{"compound": "PbHgSe2", "space_group": "P3m1", "method": "optB86b-vdW", "density ρ [g/cc]": 7.83, "energy above the convex hull of competing phases [meV/atom]": 59}